{"formula": "orthorhombic ScAgInSn", "sg": "Pmmm", "case": "(001) surface, ScSn-terminated, with AgIn beneath", "xc": "r²SCAN", "workfunction [eV]": 3.64}
{"formula": "tetragonal Sc5Ag4In", "sg": "P4/mmm", "case": "(100) surface, terminated by 5 Sc, with Ag4In beneath", "xc": "r²SCAN", "workfunction [eV]": 3.36}
{"formula": "nevskite (BiSe)", "sg": "P-3m1", "case": "(0001) surface, Se-terminated, with Bi, Se, Bi, Se and Bi beneath", "xc": "r²SCAN+rVV10", "workfunction [eV]": 4.90}
{"formula": "Sc4BBi2", "sg": "I4/mmm", "case": "(101) surface, ending in Bi over Sc", "xc": "r²SCAN", "workfunction [eV]": 4.00}
{"formula": "tetragonal GdRu2P2", "sg": "I4/mmm", "case": "(101) surface, P-terminated, with Ru beneath", "xc": "r²SCAN", "workfunction [eV]": 4.83}
{"formula": "NdCo12B6", "sg": "R-3m", "case": "(11-20) surface, ending in 3 Co over 2 Co", "xc": "r²SCAN", "workfunction [eV]": 4.53}
{"formula": "tetragonal Ti3Ge", "sg": "I-4", "case": "(101) surface, Ti-terminated, with Ti and Ti beneath", "xc": "r²SCAN", "workfunction [eV]": 3.54}
{"formula": "orthorhombic Fe3Co", "sg": "Immm", "case": "(101) surface, Fe-terminated, with Co beneath", "xc": "r²SCAN", "workfunction [eV]": 3.74}
{"formula": "Ca3PdAg2", "sg": "P4/mmm", "case": "(101) surface, ending in CaAg over CaPd", "xc": "r²SCAN", "workfunction [eV]": 3.04}
{"formula": "orthorhombic Zr4GaN2", "sg": "Cmcm", "case": "(001) surface, Zr-terminated, with N beneath", "xc": "r²SCAN", "workfunction [eV]": 3.58}
{"formula": "rhombohedral ordered Sr0.25Ca0.75Mg2", "sg": "R3m", "case": "(0001) surface, terminated by half a layer of Sr, with 3 Mg beneath", "xc": "r²SCAN", "workfunction [eV]": 2.51}
{"formula": "orthorhombic CaPtIn2", "sg": "Cmcm", "case": "(010) surface, Ca-terminated, with 2 In beneath", "xc": "r²SCAN", "workfunction [eV]": 3.03}
{"formula": "rhombohedral SrPt2Al", "sg": "R-3m", "case": "(0001) surface, Al-terminated, with Sr beneath", "xc": "r²SCAN", "workfunction [eV]": 2.93}
{"formula": "tetragonal Mn3Ge", "case": "(101) surface, terminated by half a layer of Mn, with Mn and Ge beneath", "xc": "r²SCAN", "workfunction [eV]": 4.11}
{"formula": "tetragonal Nd10Au3As8O10", "sg": "I4/m", "case": "(001) surface, Nd-terminated, with Au3As8 beneath", "xc": "r²SCAN", "workfunction [eV]": 3.38}
{"formula": "monoclinic LaMg3Rh", "sg": "P2_1/m", "case": "(10-1) surface, La-terminated, with 2 Mg beneath", "xc": "r²SCAN", "workfunction [eV]": 3.11}
{"formula": "orthorhombic Ca2Pt2ZnAl", "sg": "Ibam", "case": "(010) surface, Ca-terminated, with Pt beneath", "xc": "r²SCAN", "workfunction [eV]": 2.43}
{"formula": "tetragonal CaAg4", "sg": "I4/m", "case": "(101) surface, terminated by half a layer of Ag, with Ag and Ag beneath", "xc": "r²SCAN", "workfunction [eV]": 4.07}
{"formula": "δ-NiIn", "case": "(111) surface, Ni-terminated, with In beneath", "xc": "r²SCAN", "workfunction [eV]": 4.49}
{"formula": "hexagonal Zr6CuBi2", "sg": "P-62m", "case": "(11-20) surface, terminated by 2 Zr, with CuBi2 beneath", "xc": "r²SCAN", "workfunction [eV]": 3.28}
{"formula": "monoclinic Y2Cr2Si2C", "sg": "C2/m", "case": "(100) surface, Si-terminated, with Cr beneath", "xc": "r²SCAN", "workfunction [eV]": 4.37}
{"formula": "orthorhombic Sc3Cu4Si4", "sg": "Immm", "case": "(001) surface, terminated by half a layer of Sc, with ScSi2 beneath", "xc": "r²SCAN", "workfunction [eV]": 2.85}
{"formula": "cubic V3Co", "sg": "Pm-3n", "case": "(100) surface, V-terminated, with V2Co beneath", "xc": "r²SCAN", "workfunction [eV]": 3.95}
{"formula": "orthorhombic Mg5Pd6Si", "sg": "Cmmm", "case": "(021) surface, Pd-terminated, with Mg beneath", "xc": "r²SCAN", "workfunction [eV]": 4.07}